{"compound": "Br-adsorbed Ag(100) (θ = 12.0 Br/nm², initially adsorbate-free surface)", "system": "lateral cell area of 1.33 nm²", "method": "r2SCAN+rVV10", "remark": "a rebuilt layer, which a real surface needn't reach; from a provisional projection", "mean ICOHP of the intact back bonds to Ag before the modification (surface Ag bonded to 1 Br of the added atoms) [eV]": -0.60, "mean ICOHP of the intact back bonds to Ag after the modification (surface Ag bonded to 1 Br of the added atoms) [eV]": -0.62}